Computed values

PBEsol ΔSCF on r2SCAN+rVV10 geometries predicts that a Sn atom (bonded to 4 N) of intact adsorbed Sn(NMe2)4 on bare Si(100), with buckled dimers (p(2×2)) (coverage 0.85 per nm²) (remark: its lab check passed, but had no case like this; its calibration, in a metal, may not carry over; at best metastable, as a reacted form is lower; less sure, as electrons probably drifted into a level that the hole pulls down) has a core-level Sn 3d5/2 binding energy (from the vacuum level of the adsorbate-free surface, calibrated to one measured line) of 491.25 eV.